## bismuth-doped diamond (Fd-3m, 0.781% of C sites substituted, 1.4×10²¹ cm⁻³), periodically doped with neutral impurities, r2SCAN cell parameters from before doping, excluding SOC
LAK on r2SCAN geometries results
remark: not checked against measurements; its carriers are neither clearly free nor bound
shift on doping of the lowest level into which the valence band edge splits (minority spin): -0.708 eV
spectral weight of the lowest level into which the valence band edge splits (minority spin): 24 %
shift on doping of the second-lowest level into which the valence band edge splits (minority spin): 0.266 eV
spectral weight of the second-lowest level into which the valence band edge splits (minority spin): 72 %

## Hf-doped 2H-WSe2 (P63/mmc) with 4.17% of W sites substituted (6.7×10²⁰ cm⁻³), layered bulk, neutral dopants in a periodic supercell, undoped r2SCAN+rVV10 lattice parameters, without SOC
TASK on r2SCAN+rVV10 geometries results
remark: not checked against measurements; its carriers are neither clearly free nor bound; the valence band edge is ill-defined
shift on doping of the lowest level into which the valence band edge splits: -0.543 eV
spectral weight of the lowest level into which the valence band edge splits: 14 %
shift on doping of the second-lowest level into which the valence band edge splits: 0.153 eV
spectral weight of the second-lowest level into which the valence band edge splits: 84 %